First-principles data

compound & space group & system & theory & theoretical band gap [eV] \\
\hline
Mo2Si & I4/mcm & +1.8% [100]/[001] shear strain & HSE06 hybrid DFT & 0.00 \\
Pb3CdSnS5 & R3m & under uniaxial strain of +0.5% in the [0001] direction & HSE06 hybrid DFT & 0.75 \\